Relaxed structures from a DFT study of interstitial C in MgZn7Se8 (F-43m)

They can include metastable forms and reference structures, such as a clean host or a free molecule. Learned potentials proposed many of the starting structures, and made any amorphous part.

A periodic cell (CMg4Se32Zn28, charge +4), relaxed in DD-RSH-CAM:
65
Lattice="0 11.4043 0 -11.4043 0 0 0 0 11.4043" pbc="T T T"
Se -9.902 1.414 1.409
Se -7.125 4.249 1.406
Se -9.954 7.109 1.443
Se -4.243 7.137 1.416
Se -1.404 9.906 1.401
Se -7.115 9.952 1.448
Se -3.915 1.659 1.652
Se -1.66 3.915 1.656
C -2.442 2.44 2.438
Zn -8.477 5.709 2.824
Zn -5.711 8.482 2.833
Zn 0 8.516 2.832
Zn -8.52 11.403 2.837
Zn -10.977 2.902 2.891
Zn -2.887 10.965 2.901
Zn -5.873 3.044 3.045
Zn -3.041 5.859 3.038
Se -1.653 1.658 3.91
Se -7.14 1.417 4.246
Se -1.419 7.138 4.239
Se -9.952 9.95 4.207
Se -9.837 4.341 4.328
Se -7.148 7.147 4.27
Se -4.341 9.842 4.338
Se -4.386 4.385 4.383
Zn -8.491 2.834 5.71
Mg -11.374 5.745 5.726
Zn -8.543 8.543 5.71
Zn -2.839 8.479 5.709
Mg -5.738 11.387 5.735
Zn -5.812 5.811 5.808
Zn -3.048 3.041 5.867
Zn -11.049 11.044 6.01
Se -9.957 1.448 7.11
Se -4.249 1.417 7.137
Se -1.41 4.249 7.118
Se -7.147 4.272 7.141
Se -4.274 7.145 7.146
Se -1.452 9.951 7.109
Se -9.95 7.179 7.175
Se -7.176 9.953 7.171
Zn -5.715 2.837 8.484
Zn -0.004 2.842 8.513
Zn -8.542 5.71 8.537
Zn -2.826 5.707 8.475
Zn -5.715 8.542 8.539
Zn -2.84 11.401 8.515
Zn -8.562 0.001 8.557
Zn -0.002 8.561 8.56
Se -4.332 4.341 9.834
Se -1.414 1.413 9.898
Se -9.948 4.21 9.943
Se -7.179 7.178 9.946
Se -4.212 9.95 9.947
Se -7.112 1.448 9.952
Se -1.447 7.11 9.95
Se -9.96 9.962 9.957
Zn -2.915 2.881 10.973
Zn -11.045 6.007 11.041
Zn -6.015 11.043 11.045
Mg -11.392 0.001 11.388
Zn -8.516 2.84 11.402
Mg -5.73 5.745 11.371
Zn -2.837 8.516 11.401
Zn -8.565 8.56 11.402

A periodic cell (CMg4Se32Zn28, charge +3, net moment 1 μB), relaxed in DD-RSH-CAM:
65
Lattice="0 11.4043 0 -11.4043 0 0 0 0 11.4043" pbc="T T T"
Zn -8.514 2.853 0.012
Zn -2.85 8.515 0.012
Zn -8.568 8.561 0.005
Se -9.902 1.419 1.411
Se -7.126 4.251 1.427
Se -9.963 7.109 1.449
Se -4.247 7.139 1.438
Se -1.408 9.907 1.404
Se -7.117 9.959 1.453
Se -3.97 1.653 1.651
Se -1.669 3.97 1.665
C -2.43 2.419 2.426
Zn -8.488 5.697 2.837
Zn -5.705 8.49 2.847
Zn -0.016 8.515 2.847
Zn -8.519 0.016 2.85
Zn -11.054 2.882 2.883
Zn -2.881 11.038 2.881
Zn -5.767 2.96 2.955
Zn -2.967 5.766 2.965
Se -1.655 1.653 3.966
Se -7.138 1.443 4.245
Se -1.442 7.14 4.244
Se -9.947 9.947 4.212
Se -9.872 4.327 4.316
Se -7.145 7.141 4.275
Se -4.33 9.874 4.326
Se -4.364 4.358 4.36
Mg -5.734 0.004 5.731
Zn -8.496 2.85 5.699
Mg -11.394 5.742 5.723
Zn -8.539 8.541 5.712
Zn -2.853 8.49 5.701
Zn -2.96 2.959 5.763
Zn -5.776 5.772 5.772
Zn -11.075 11.068 5.983
Se -4.249 1.443 7.136
Se -9.96 1.453 7.107
Se -7.145 4.28 7.14
Se -1.431 4.25 7.122
Se -4.28 7.14 7.141
Se -1.458 9.96 7.111
Se -9.957 7.179 7.172
Se -7.172 9.961 7.168
Zn -2.854 0.016 8.516
Zn -5.703 2.851 8.492
Zn -0.015 2.853 8.511
Zn -8.541 5.716 8.537
Zn -2.841 5.697 8.483
Zn -5.717 8.54 8.536
Zn -8.562 0.007 8.558
Zn -0.01 8.562 8.563
Se -1.414 1.418 9.899
Se -9.944 4.215 9.94
Se -4.319 4.328 9.868
Se -4.216 9.947 9.943
Se -7.112 1.453 9.956
Se -1.453 7.11 9.957
Se -7.177 7.178 9.954
Se -9.963 9.964 9.959
Zn -2.891 2.877 11.05
Zn -11.077 5.975 11.072
Zn -5.988 11.068 11.07
Mg -11.4 0.008 11.397
Mg -5.727 5.742 11.39

A periodic cell (CMg4Se32Zn28, charge +2), relaxed in DD-RSH-CAM with forces of up to 0.10 eV/Å left:
65
Lattice="0 11.4043 0 -11.4043 0 0 0 0 11.4043" pbc="T T T"
Zn -5.696 0.012 0.03
Zn -2.913 2.91 0.037
Zn -0.01 5.684 0.038
Mg -0.117 0.107 0.111
Zn -8.509 2.857 0.055
Zn -2.722 8.534 0.161
Zn -8.792 8.777 0.171
Se -7.094 4.319 1.405
Se -9.953 7.097 1.447
Se -4.309 7.175 1.422
Se -7.116 9.986 1.43
Se -4.291 1.437 1.452
Se -9.923 1.47 1.483
Se -1.437 4.276 1.45
Se -1.43 9.992 1.592
Zn -2.916 5.686 2.815
Zn -8.512 0.036 2.87
Zn -2.914 0.018 2.932
Zn -0.005 2.848 2.871
Zn -5.702 2.864 2.868
Zn -8.511 5.668 2.865
Zn -11.349 8.56 2.873
Zn -5.711 8.553 2.875
Se -1.443 7.134 4.148
Se -7.101 1.406 4.317
Se -1.436 1.431 4.296
Se -9.923 4.235 4.251
Se -4.293 4.281 4.297
Se -7.124 7.128 4.311
Se -4.314 9.94 4.323
Se -9.949 10.016 4.291
Mg -0.122 5.603 5.609
Zn -8.8 8.332 5.578
Zn -2.732 8.582 5.595
Zn -0.003 0.02 5.705
Zn -2.918 2.795 5.707
Zn -8.511 2.853 5.688
Zn -5.701 5.703 5.72
Mg -5.784 11.28 5.848
Se -3.998 6.989 7.003
Se -9.947 1.433 7.114
Se -1.44 4.139 7.139
Se -7.12 4.295 7.144
Se -10.169 7.095 7.116
Se -1.427 10.011 7.119
Se -4.313 1.4 7.189
Se -7.497 9.725 7.387
Zn -8.795 5.559 8.35
Zn -2.724 0.139 8.547
Zn -11.348 2.86 8.564
Zn -5.712 2.85 8.572
Zn -2.734 5.574 8.593
Zn -0.112 8.549 8.574
C -6.661 8.574 8.565
Zn -4.701 8.583 8.583
Zn -8.792 0.146 8.794
Se -7.472 7.39 9.724
Se -7.12 1.412 10.002
Se -1.434 1.582 9.995
Se -9.952 4.277 10.031
Se -4.311 4.3 9.953
Se -1.437 7.1 10.029
Se -10.159 10.003 10.025
Se -3.97 10.148 10.166
Mg -5.766 5.845 11.283

A periodic cell (CMg4Se32Zn28, charge +1, net moment 1 μB), relaxed in DD-RSH-CAM:
65
Lattice="0 11.4043 0 -11.4043 0 0 0 0 11.4043" pbc="T T T"
Se -1.489 4.326 1.341
Se -9.923 1.412 1.362
Se -4.319 1.476 1.352
Se -7.17 4.275 1.43
Se -9.981 7.126 1.405
Se -4.272 7.174 1.436
Se -1.412 9.933 1.365
Se -7.132 9.979 1.408
Zn -2.789 0.072 2.64
Zn -0.07 2.8 2.608
Zn -8.535 0.018 2.817
Zn -5.749 2.845 2.812
Zn -8.603 5.672 2.844
Zn -2.851 5.746 2.819
Zn -0.025 8.531 2.809
Zn -5.672 8.608 2.846
C -1.435 1.435 3.414
Se -7.168 1.459 4.232
Se -10.055 4.167 4.154
Se -4.332 4.329 4.219
Se -7.139 7.144 4.209
Se -1.459 7.163 4.232
Se -9.953 9.949 4.217
Se -4.163 10.057 4.16
Se -1.313 1.569 5.137
Mg -5.687 0.001 5.628
Zn -8.599 2.864 5.632
Mg -11.403 5.687 5.63
Zn -2.878 8.58 5.633
Zn -5.764 5.756 5.669
Zn -8.526 8.524 5.669
Zn -11.051 11.029 6.048
Zn -3.254 3.245 6.056
Se -7.172 4.288 7.064
Se -9.966 7.141 7.092
Se -4.296 7.164 7.069
Se -7.139 9.967 7.089
Se -9.924 1.442 7.179
Se -4.333 1.438 7.2
Se -1.449 4.344 7.205
Se -1.463 9.924 7.174
Zn -8.564 5.718 8.515
Zn -5.723 8.563 8.516
Zn -2.86 0.014 8.583
Zn -5.805 2.882 8.557
Zn -0.021 2.856 8.575
Zn -2.892 5.802 8.569
Zn -11.399 8.482 8.562
Zn -8.482 11.387 8.568
Se -9.985 4.296 9.944
Se -4.309 4.3 9.885
Se -7.164 7.162 9.914
Se -9.929 9.922 9.892
Se -7.138 1.435 9.992
Se -1.47 1.47 9.952
Se -1.443 7.143 9.994
Se -4.3 9.982 9.952
Zn -2.919 2.906 11.327
Mg -11.377 11.38 11.315
Zn -8.557 2.889 11.376
Zn -11.396 5.718 11.377
Mg -5.726 5.732 11.388
Zn -8.55 8.543 11.392
Zn -2.886 8.563 11.386
Zn -5.72 11.393 11.387

A periodic cell (CMg4Se32Zn28, net moment 2 μB), relaxed in DD-RSH-CAM:
65
Lattice="0 11.4043 0 -11.4043 0 0 0 0 11.4043" pbc="T T T"
Se -4.257 1.372 1.316
Se -7.244 4.303 1.323
Se -1.378 4.251 1.321
Se -4.3 7.244 1.336
Se -9.969 1.449 1.447
Se -10 7.153 1.416
Se -7.157 9.993 1.415
Se -1.447 9.97 1.443
Zn -5.654 2.944 2.58
Zn -2.954 5.64 2.59
Zn -2.883 0 2.82
Zn -0.007 2.875 2.825
Zn -8.58 5.698 2.817
Zn -5.709 8.575 2.823
Zn -8.526 0.052 2.856
Zn -0.056 8.526 2.858
C -4.324 4.292 3.254
Se -7.071 1.567 4.145
Se -1.565 7.072 4.149
Se -1.437 1.432 4.241
Se -9.972 4.268 4.233
Se -7.142 7.137 4.24
Se -9.988 9.989 4.223
Se -4.269 9.965 4.233
Se -4.205 4.367 5.052
Mg -5.717 0.06 5.633
Zn -8.533 2.859 5.635
Mg -0.059 5.719 5.639
Zn -2.869 8.521 5.641
Zn -8.578 8.577 5.657
Zn -11.402 11.397 5.655
Zn -2.653 2.658 5.949
Zn -5.916 5.917 5.949
Se -9.966 1.431 7.058
Se -9.988 7.166 7.084
Se -7.163 9.992 7.078
Se -1.433 9.964 7.058
Se -4.283 1.385 7.217
Se -7.218 4.27 7.19
Se -1.373 4.279 7.23
Se -4.28 7.226 7.207
Zn -8.571 0.001 8.5
Zn -0.008 8.566 8.503
Zn -2.837 11.341 8.547
Zn -11.338 2.831 8.555
Zn -5.723 2.858 8.571
Zn -8.637 5.739 8.553
Zn -2.863 5.716 8.57
Zn -5.748 8.643 8.56
Se -1.42 1.417 9.895
Se -4.261 4.257 9.948
Se -7.205 7.201 9.902
Se -9.967 9.964 9.911
Se -7.164 1.415 9.952
Se -9.993 4.29 9.971
Se -1.419 7.16 9.952
Se -4.29 9.996 9.97
Zn -2.825 2.817 11.339
Mg -5.742 5.748 11.339
Zn -8.605 2.832 11.364
Zn -11.395 5.736 11.37
Zn -8.585 8.575 11.393
Zn -2.832 8.602 11.365
Mg -11.397 11.401 11.392
Zn -5.74 11.388 11.369

A periodic cell (CMg4Se32Zn28, charge -1, net moment 1 μB), relaxed in DD-RSH-CAM with forces of up to 0.10 eV/Å left:
65
Lattice="0 11.4043 0 -11.4043 0 0 0 0 11.4043" pbc="T T T"
Mg -0.015 0.02 0.008
Zn -8.569 2.875 0.026
Zn -2.917 2.877 0.033
Zn -11.365 5.632 0.036
Zn -8.616 8.553 0.068
Zn -2.592 8.481 0.155
Se -4.336 1.392 1.391
Se -4.246 7.204 1.446
Se -9.975 1.478 1.476
Se -7.145 4.279 1.453
Se -1.471 4.29 1.456
Se -10.035 7.114 1.49
Se -7.197 9.991 1.47
Se -1.385 10.021 1.577
Zn -5.714 2.842 2.837
Zn -8.565 0.021 2.866
Zn -2.916 0.03 2.878
Zn -0.042 2.862 2.864
Zn -8.556 5.701 2.864
Zn -2.906 5.718 2.876
Zn -0.034 8.531 2.942
Zn -5.736 8.595 2.851
Se -9.982 9.986 4.248
Se -7.153 1.465 4.267
Se -1.476 1.463 4.29
Se -9.979 4.26 4.256
Se -4.316 4.279 4.291
Se -7.122 7.118 4.268
Se -1.537 7.163 4.307
Se -4.281 9.964 4.286
Zn -11.368 0.044 5.627
Zn -8.61 8.515 5.642
Mg -5.721 0.004 5.748
Zn -8.557 2.87 5.703
Zn -2.91 2.862 5.74
Mg -0.058 5.694 5.693
Zn -5.673 5.758 5.753
Zn -2.936 8.557 5.817
Se -7.345 10.02 7.043
Se -1.306 9.992 7.017
Se -10.04 1.498 7.11
Se -7.12 4.276 7.116
Se -9.979 7.121 7.122
Se -4.251 1.426 7.219
Se -1.54 4.313 7.165
Se -4.443 7.245 7.239
Zn -8.628 0.065 8.549
Zn -2.612 0.101 8.495
Zn -0.045 2.936 8.532
Zn -8.606 5.646 8.521
Zn -11.399 8.546 8.544
Zn -5.739 2.848 8.594
Zn -2.939 5.825 8.562
Zn -6.138 8.789 8.759
Se -3.45 9.558 9.612
Se -7.218 1.482 9.982
Se -1.41 1.567 10.008
Se -9.986 4.25 9.983
Se -4.279 4.285 9.959
Se -1.308 7.029 9.989
Se -7.327 7.063 10.009
Se -9.98 9.965 9.966
C -5.238 10.027 9.974
Zn -5.754 11.337 11.306
Mg -5.712 5.759 11.397

A periodic cell (CMg4Se32Zn28, charge -2), relaxed in DD-RSH-CAM:
65
Lattice="0 11.4043 0 -11.4043 0 0 0 0 11.4043" pbc="T T T"
Zn -5.617 11.38 0.014
Mg -11.293 0.011 0.08
Zn -8.529 2.845 0.051
Zn -2.875 2.876 0.1
Se -7.247 10.019 1.318
Se -1.368 4.292 1.423
Se -4.25 7.094 1.38
Se -9.974 7.165 1.449
Se -4.214 1.375 1.499
Se -7.112 4.225 1.511
Se -1.409 9.95 1.47
Se -9.866 1.458 1.57
Zn -5.956 8.397 2.582
Zn -2.872 5.623 2.797
Zn -8.594 5.669 2.848
Zn -5.693 2.747 2.913
Zn -0.01 2.84 2.91
Zn -11.383 8.609 2.937
Zn -2.781 11.304 3.024
Zn -8.48 11.394 3.012
Se -4.529 9.787 3.867
Se -1.395 6.999 4.169
Se -9.9 4.208 4.295
Se -4.261 4.239 4.288
Se -7.182 7.088 4.274
Se -6.939 1.295 4.427
Se -1.34 1.421 4.354
Se -10.015 10.048 4.403
Zn -3.221 8.109 5.306
Zn -8.417 2.792 5.673
Zn -2.805 2.819 5.748
Zn -5.764 5.612 5.682
Mg -11.32 5.707 5.749
Zn -8.539 8.592 5.731
Mg -5.15 11.185 5.886
Se -2.59 10.173 6.12
Zn -0.004 11.38 6.18
Se -7.043 9.986 7.134
Se -9.811 1.536 7.225
Se -7.173 4.302 7.172
Se -1.371 4.255 7.186
Se -4.347 6.955 7.152
Se -10.019 7.284 7.197
Se -4.135 1.556 7.35
C -1.198 10.441 7.451
Zn -0.287 8.937 8.317
Zn -8.587 5.817 8.537
Zn -5.595 8.602 8.542
Zn -8.444 0.012 8.594
Zn -2.391 0.062 8.644
Zn -11.299 2.904 8.629
Zn -5.686 2.916 8.58
Zn -2.783 5.688 8.591
Se -7.119 7.206 9.941
Se -1.379 7.212 9.915
Se -9.978 9.997 9.885
Se -4.161 10.052 9.944
Se -7.059 1.459 10.04
Se -4.219 4.278 10.006
Se -9.899 4.364 10.048
Se -1.295 1.617 10.171
Zn -8.638 8.577 11.312
Mg -5.744 5.679 11.38
Zn -0.012 5.788 11.389
Zn -2.836 8.564 11.383

A periodic cell (CMg4Se32Zn28, charge +2, net moment 2 μB), relaxed in DD-RSH-CAM with forces of up to 0.15 eV/Å left:
65
Lattice="0 11.4043 0 -11.4043 0 0 0 0 11.4043" pbc="T T T"
Zn -5.704 0.004 0.008
Zn -8.544 2.847 0.013
Zn -2.865 8.555 0.012
Se -10.021 7.148 1.35
Se -4.282 1.452 1.448
Se -7.157 4.308 1.449
Se -1.443 4.251 1.418
Se -7.126 9.982 1.421
Se -1.47 9.981 1.419
Se -9.939 1.45 1.45
Se -4.258 7.164 1.463
Zn -5.9 2.72 2.722
Zn -8.546 0.007 2.848
Zn -0.009 2.825 2.828
Zn -8.69 5.694 2.773
Zn -2.694 5.846 2.754
Zn -11.354 8.63 2.772
Zn -5.7 8.567 2.836
Zn -2.865 11.39 2.845
Se -7.351 7.254 4.15
Se -9.976 4.228 4.229
Se -1.313 7.195 4.2
Se -4.259 9.941 4.237
Se -1.446 1.419 4.251
Se -7.163 1.451 4.306
Se -10.017 10.05 4.253
Se -3.998 4.449 4.438
Zn -2.7 8.637 5.548
Mg -5.659 0.002 5.698
Zn -8.695 2.768 5.697
Mg -11.365 5.705 5.694
Zn -6.564 5.694 5.711
C -4.529 5.685 5.681
Zn -8.691 8.628 5.71
Zn -0.058 11.397 5.7
Zn -2.696 2.76 5.843
Se -4.003 6.927 6.917
Se -7.159 9.957 7.095
Se -1.453 9.975 7.147
Se -10.023 1.347 7.15
Se -4.258 1.466 7.159
Se -1.313 4.21 7.187
Se -9.98 7.174 7.173
Se -7.358 4.136 7.267
Zn -2.868 0.01 8.55
Zn -11.356 2.775 8.626
Zn -5.698 2.823 8.579
Zn -2.703 5.551 8.633
Zn -8.696 5.707 8.632
Zn -0.014 8.574 8.577
Zn -8.547 11.393 8.557
Zn -5.927 8.717 8.72
Se -4.259 4.241 9.938
Se -7.129 1.417 9.987
Se -1.478 1.426 9.973
Se -7.166 7.096 9.956
Se -1.455 7.148 9.975
Se -9.941 9.951 9.951
Se -4.281 9.967 9.963
Se -10.02 4.25 10.053
Mg -11.386 0.005 11.398
Zn -2.867 2.848 11.391
Mg -5.659 5.705 11.402
Zn -0.058 5.704 11.4
Zn -8.549 8.556 11.399

A periodic cell (CMg4Se32Zn28, charge +2), relaxed in DD-RSH-CAM with forces of up to 0.16 eV/Å left:
65
Lattice="0 11.4043 0 -11.4043 0 0 0 0 11.4043" pbc="T T T"
Zn -5.712 0.004 0.007
Zn -8.514 2.843 0.034
Zn -2.896 8.56 0.014
Se -10.026 7.159 1.312
Se -9.937 1.446 1.443
Se -1.464 4.244 1.424
Se -7.118 9.978 1.426
Se -1.488 9.984 1.417
Se -4.31 1.465 1.465
Se -7.128 4.304 1.464
Se -4.255 7.144 1.491
Zn -8.708 5.689 2.729
Zn -11.324 8.663 2.741
Zn -8.518 0.031 2.842
Zn -5.798 2.838 2.838
Zn -0.006 2.82 2.822
Zn -2.635 5.875 2.765
Zn -2.897 11.387 2.839
Zn -5.716 8.547 2.857
Se -7.448 7.286 4.119
Se -1.464 1.425 4.241
Se -9.966 4.214 4.213
Se -1.243 7.203 4.194
Se -10.023 10.091 4.242
Se -7.134 1.468 4.301
Se -4.253 9.91 4.258
Se -3.997 4.481 4.499
Zn -2.642 8.622 5.525
Mg -5.653 0.003 5.696
Zn -8.707 2.73 5.692
Mg -11.313 5.706 5.694
Zn -6.725 5.697 5.689
C -4.769 5.685 5.673
Zn -8.71 8.672 5.715
Zn -0.081 11.398 5.699
Zn -2.623 2.761 5.883
Se -4.013 6.865 6.883
Se -4.251 1.49 7.142
Se -7.135 9.947 7.096
Se -10.026 1.312 7.158
Se -1.23 4.2 7.198
Se -9.97 7.189 7.188
Se -1.471 9.969 7.154
Se -7.434 4.12 7.284
Zn -2.898 0.008 8.56
Zn -5.708 2.849 8.555
Zn -2.63 5.518 8.627
Zn -5.834 8.602 8.602
Zn -0.01 8.581 8.582
Zn -8.52 11.375 8.562
Zn -11.322 2.742 8.662
Zn -8.71 5.711 8.669
Se -4.25 4.261 9.912
Se -7.142 7.099 9.943
Se -4.31 9.947 9.947
Se -7.117 1.426 9.978
Se -1.494 1.422 9.978
Se -1.471 7.158 9.969
Se -9.939 9.959 9.956
Se -10.021 4.243 10.091
Mg -11.396 0.004 11.398
Zn -2.898 2.839 11.393
Mg -5.653 5.704 11.401
Zn -0.081 5.704 11.4
Zn -8.523 8.563 11.378

A periodic cell (CMg4Se32Zn28), relaxed in DD-RSH-CAM with forces of up to 0.10 eV/Å left:
65
Lattice="0 11.4043 0 -11.4043 0 0 0 0 11.4043" pbc="T T T"
Zn -5.664 11.359 -0.001
Zn -2.745 2.895 0.058
Zn -8.508 8.659 0.057
Se -9.972 1.432 1.313
Se -7.07 4.333 1.299
Se -4.172 1.373 1.354
Se -10.032 7.234 1.351
Se -1.376 4.324 1.517
Se -4.216 7.188 1.459
Se -7.08 10.029 1.518
Se -1.436 9.968 1.461
Zn -5.546 2.901 2.61
Zn -8.502 5.861 2.606
Zn -8.64 0.033 2.795
Zn -11.372 2.764 2.793
Zn -2.867 5.753 2.915
Zn -5.649 8.54 2.914
Zn -0.016 8.574 2.888
Zn -2.829 11.389 2.89
Se -7.247 1.733 3.979
Se -9.674 4.162 3.973
Se -4.308 4.253 4.241
Se -7.151 7.097 4.237
Se -1.398 1.447 4.285
Se -1.389 7.133 4.308
Se -9.956 10.003 4.285
Se -4.272 10.018 4.309
C -8.026 3.387 4.771
Zn -6.572 4.835 5.112
Mg -5.815 0.188 5.584
Mg -11.219 5.59 5.582
Zn -11.401 0.002 5.691
Zn -2.856 2.891 5.696
Zn -8.512 8.546 5.696
Zn -2.893 8.513 5.784
Zn -8.49 2.915 6.622
Se -4.366 7.035 6.986
Se -4.279 1.483 7.117
Se -1.379 4.289 7.076
Se -9.918 7.121 7.116
Se -7.112 10.021 7.076
Se -1.412 9.989 7.115
Se -10.077 1.324 7.334
Se -6.91 4.489 7.58
Zn -2.85 5.812 8.411
Zn -5.591 8.549 8.412
Zn -2.871 0.006 8.506
Zn -11.393 8.53 8.504
Zn -0.074 2.911 8.618
Zn -8.487 11.329 8.618
Zn -5.53 2.843 8.733
Zn -8.558 5.868 8.733
Se -1.492 1.456 9.941
Se -1.426 7.15 9.94
Se -9.946 9.912 9.939
Se -4.253 9.974 9.94
Se -7.079 1.404 10.008
Se -9.999 4.322 10.008
Se -4.056 4.313 9.99
Se -7.091 7.344 9.99
Mg -5.61 5.792 11.288
Mg -0.033 11.368 11.32
Zn -8.516 2.886 11.364
Zn -0.045 5.737 11.403
Zn -2.825 8.577 11.388

A periodic cell (CMg4Se32Zn28, net moment 2 μB), relaxed in HSE06 with forces of up to 0.10 eV/Å left:
65
Lattice="0 11.4043 0 -11.4043 0 0 0 0 11.4043" pbc="T T T"
Se -9.855 1.411 1.344
Se -4.329 1.443 1.314
Se -1.449 4.323 1.317
Se -1.406 9.854 1.331
Se -7.144 4.245 1.446
Se -9.957 7.108 1.411
Se -4.244 7.143 1.449
Se -7.111 9.953 1.412
Zn -2.744 0.061 2.579
Zn -0.075 2.734 2.586
Zn -5.7 2.819 2.817
Zn -2.828 5.692 2.822
Zn -0.003 8.526 2.817
Zn -8.53 11.396 2.821
Zn -8.58 5.649 2.852
Zn -5.653 8.579 2.852
C -1.41 1.38 3.258
Se -10.021 4.13 4.137
Se -4.13 10.029 4.132
Se -7.147 1.442 4.221
Se -4.269 4.266 4.247
Se -7.115 7.117 4.228
Se -1.444 7.142 4.222
Se -9.969 9.967 4.243
Se -1.337 1.496 5.062
Zn -8.586 2.829 5.641
Mg -11.384 5.645 5.64
Zn -2.844 8.577 5.634
Mg -5.645 11.386 5.635
Zn -5.709 5.704 5.662
Zn -8.53 8.528 5.657
Zn -11.191 11.191 5.949
Zn -3.045 3.049 5.951
Se -7.147 4.268 7.058
Se -9.927 7.129 7.1
Se -4.269 7.145 7.059
Se -7.126 9.929 7.094
Se -9.882 1.416 7.207
Se -4.308 1.43 7.227
Se -1.436 4.322 7.239
Se -1.427 9.891 7.189
Zn -5.765 2.869 8.546
Zn -8.539 5.691 8.508
Zn -5.699 8.534 8.505
Zn -11.388 2.839 8.572
Zn -2.875 5.767 8.556
Zn -11.372 8.469 8.555
Zn -8.463 11.363 8.563
Zn -2.845 11.38 8.574
Se -1.455 1.451 9.936
Se -4.275 4.27 9.89
Se -7.155 7.153 9.902
Se -9.895 9.892 9.89
Se -7.106 1.418 9.969
Se -9.945 4.281 9.954
Se -1.418 7.112 9.97
Se -4.286 9.943 9.954
Zn -2.887 2.877 11.341
Mg -11.358 11.364 11.337
Zn -8.505 2.867 11.364
Zn -11.374 5.71 11.367
Mg -5.707 5.709 11.387
Zn -8.532 8.524 11.394
Zn -2.867 8.503 11.363
Zn -5.718 11.37 11.367

A periodic cell (CMg4Se32Zn28, net moment 2 μB), relaxed in DD-RSH-CAM:
65
Lattice="0 11.4043 0 -11.4043 0 0 0 0 11.4043" pbc="T T T"
Se -9.862 1.402 1.336
Se -4.33 1.445 1.316
Se -1.451 4.324 1.321
Se -1.399 9.862 1.323
Se -7.136 4.255 1.443
Se -9.953 7.107 1.416
Se -4.253 7.137 1.447
Se -7.113 9.95 1.415
Zn -2.758 0.048 2.58
Zn -0.062 2.748 2.59
Zn -5.702 2.819 2.82
Zn -2.827 5.695 2.826
Zn -0.004 8.526 2.816
Zn -8.531 11.398 2.823
Zn -8.581 5.646 2.858
Zn -5.65 8.58 2.856
C -1.41 1.378 3.254
Se -10.034 4.137 4.149
Se -4.135 10.036 4.145
Se -7.141 1.433 4.233
Se -4.27 4.265 4.241
Se -7.117 7.119 4.223
Se -1.434 7.135 4.233
Se -9.969 9.964 4.24
Se -1.335 1.497 5.052
Zn -8.585 2.833 5.641
Mg -11.387 5.643 5.639
Zn -2.843 8.574 5.635
Mg -5.642 11.389 5.633
Zn -5.709 5.705 5.655
Zn -8.53 8.529 5.657
Zn -3.044 3.049 5.949
Zn -11.19 11.191 5.949
Se -7.142 4.269 7.058
Se -9.94 7.118 7.084
Se -4.271 7.14 7.058
Se -7.114 9.943 7.078
Se -9.88 1.422 7.207
Se -4.317 1.419 7.217
Se -1.424 4.329 7.23
Se -1.432 9.888 7.19
Zn -5.766 2.865 8.547
Zn -8.54 5.694 8.503
Zn -5.701 8.536 8.5
Zn -11.39 2.839 8.57
Zn -2.871 5.768 8.555
Zn -11.367 8.469 8.553
Zn -8.464 11.358 8.56
Zn -2.844 11.383 8.571
Se -1.445 1.441 9.948
Se -4.285 4.282 9.895
Se -7.143 7.139 9.911
Se -9.905 9.902 9.902
Se -7.11 1.412 9.97
Se -9.946 4.283 9.952
Se -1.412 7.113 9.971
Se -4.287 9.942 9.952
Zn -2.885 2.877 11.339
Mg -11.358 11.364 11.339
Zn -8.504 2.87 11.365
Zn -11.371 5.711 11.37
Mg -5.706 5.709 11.392
Zn -8.532 8.521 11.393
Zn -2.87 8.502 11.364
Zn -5.718 11.367 11.369

A periodic cell (CMg4Se32Zn28, charge +1, atomic moments summing to 0.7 μB), relaxed in r2SCAN:
65
Lattice="0 11.4043 0 -11.4043 0 0 0 0 11.4043" pbc="T T T"
Zn -6.06 0.326 0.342
Zn -2.472 8.171 0.344
Se -9.957 1.441 1.398
Se -1.415 4.23 1.367
Se -7.14 4.259 1.399
Se -9.94 7.115 1.373
Se -4.259 1.485 1.475
Se -4.251 7.074 1.502
Se -7.192 9.939 1.476
Se -1.354 9.946 1.507
Zn -11.384 2.834 2.811
Zn -8.544 5.676 2.81
Zn -8.618 0.021 2.867
Zn -5.728 2.912 2.868
Zn -2.815 5.602 2.855
Zn -11.313 8.505 2.869
Zn -5.686 8.538 2.882
Zn -2.844 11.377 2.873
Se -1.406 1.423 4.241
Se -7.194 1.489 4.199
Se -9.941 4.236 4.201
Se -7.129 7.104 4.249
Se -1.411 7.101 4.188
Se -4.226 9.925 4.238
Se -4.268 4.263 4.281
Se -9.966 9.964 4.279
Mg -5.724 0.023 5.618
Zn -2.804 8.485 5.632
Zn -11.381 0.012 5.672
Zn -8.576 2.861 5.689
Zn -2.81 2.852 5.674
Mg -11.376 5.678 5.688
Zn -5.717 5.675 5.682
Zn -8.551 8.521 5.678
Se -4.232 7.085 7.049
Se -1.368 9.916 7.037
Se -9.978 1.425 7.114
Se -4.278 1.493 7.068
Se -1.434 4.233 7.142
Se -7.132 4.272 7.118
Se -9.928 7.141 7.144
Se -7.185 9.981 7.071
Zn -5.601 8.651 8.336
Zn -2.93 11.302 8.3
Zn -5.681 2.866 8.524
Zn -2.859 5.661 8.516
Zn -11.36 8.553 8.525
Zn -8.572 11.377 8.517
Zn -0.039 2.8 8.552
Zn -8.504 5.739 8.554
C -4.265 9.972 9.1
Se -1.548 1.347 9.841
Se -7.042 7.256 9.843
Se -7.151 1.448 9.936
Se -4.232 4.232 9.924
Se -9.966 4.265 9.914
Se -1.372 7.075 9.931
Se -9.933 9.938 9.927
Se -4.134 10.089 10.85
Mg -0.019 0.003 11.327
Zn -2.829 2.805 11.327
Mg -5.702 5.719 11.326
Zn -8.521 8.517 11.326
Zn -8.582 2.88 11.379
Zn -11.354 5.641 11.38
